Simulation summary

Crystal  Space group  System  Functional  Remark  Result
Sc4As3S  Cmmm  -  MACE-MPA-0 (machine-learned potential)  -  bulk modulus 83 GPa
PrCoSi  P4/nmm  -  DFT-PBEsol  -  calculated bandgap energy 0.00 eV
W2MoGeC4  P3m1  ε_biax = +1% in the (11-20) plane, all other strains zero  r2SCAN+rVV10  -  calculated bandgap energy 0.00 eV
CsKLuInCl6  R3  -  DFT-PBEsol  -  stiffness matrix element C33 17.71 GPa; stiffness matrix element C44 4.93 GPa; Poisson's ratio (Hill) 0.377; longitudinal wave velocity of the polycrystalline aggregate 2.587 km/s; polycrystalline transverse sound velocity 1.149 km/s; θD from the mean sound velocity 121.1 K
ZrSc5Ru2Pt4  I4/mmm  -  r2SCAN+D3(BJ)+SOC  -  electronic DOS in a window of about ±0.4 eV centered on the Fermi energy 0.475 states/eV per atom; alloy formation enthalpy from the P4/mmm parent compounds Sc3RuPt2 and Zr3RuPt2 18.06 meV atom⁻¹
LaLiO2  P6_3/mmc  -  DFT-PBEsol  -  static relative permittivity 14.4
Mg4VO5  I4/m  -  LDA+SOC  not the ground state  average electron effective mass 0.36 m_e
NaSe (sodium diselenide)  Cmce  -  DFT-PBEsol  -  calculated bandgap energy 0.85 eV